Simulation summary

compound & symmetry & method & result \\
\hline
Zr$_3$HgO & Cmcm, no. 63 & r2SCAN+rVV10 & heat of formation -1.34 eV atom⁻¹ \\
huntite-type ErAl$_3$(BO$_3$)$_4$ & - & PBEsol, with HSE06's band energies & weighted electron mobility μ(m*$_{DOS}$/m$_e$)^(3/2) 29 cm²/Vs; hole weighted mobility μ$_w$ (mobility × DOS mass^(3/2)) 16 cm²/Vs; basal-plane hole mobility (tetragonal, trigonal or hexagonal crystal) 0.0 cm²/Vs; c-axis electron mobility (tetragonal, trigonal or hexagonal) 6 cm²/Vs; ambipolar charge-carrier mobility (μ$_{amb}$) 0.23 cm²/Vs \\